Calculated properties

r²SCAN predicts that a (10-11)-oriented rhombohedral Zr3O2 surface [R-3c, No. 167] (6.9 Å film) has a WF of 2.94 eV.

GGA-PBEsol gives orthorhombic Ag2ZnF5 [Cmcm, No. 63] a formation enthalpy of -1.44 eV per atom.

HSE gives a Pt substitutional on W in 2H-WTe2 [P63/mmc, No. 194] (1 in 8) (remark: doubtful: it includes the strain energy of another functional's geometry) a substitution energy of 1.23 eV.

r²SCAN predicts that a (110)-oriented cubic MgScRhZn surface [F-43m, No. 216] (9.0 Å film) has a WF of 3.54 eV.

GGA-PBEsol gives Mg2ScCu [P4mm] a density of states N(E) averaged over approximately EF ± 0.4 eV of 0.654 states/eV per atom.

HSE predicts that the (001) surface of ScFe4P2 [P42/mnm] (5.3 Å film) (remark: doubtful: it includes the strain energy of another functional's geometry) has a surface energy of 1.50 J/m².

SevenNet-l3i5 (machine-learned potential) predicts that trigonal Ru5Ni3 [P3m1, No. 156] (remark: without LO-TO splitting) has a highest-frequency Γ mode without LO–TO splitting of 278 cm⁻¹.

HSE gives the (100) surface of MnAu6Ag2 [C2/m] (8.6 Å film) a WF of 4.57 eV.

r2SCAN+SOC predicts that a (110)-oriented tetragonal WCu4Al3 surface [P4/mmm, No. 123] (9.7 Å film) (remark: doubtful: it includes the strain energy of another functional's geometry) has a surface energy of 1.41 J/m².

GGA-PBEsol predicts that tetragonal Sc2Rh4Zn2B [I4/mmm, No. 139] has a volume of 13.9 Å³ per atom.

r2SCAN+SOC predicts that tetragonal RuIr5 [P4/mmm, No. 123] has a density of states N(E) averaged over approximately EF ± 0.2 eV of 0.884 states/eV per atom.

GGA-PBEsol predicts that a (100)-oriented orthorhombic Cu2GeS3 surface [Imm2, No. 44] (7.5 Å film) has a surface energy of 0.42 J/m².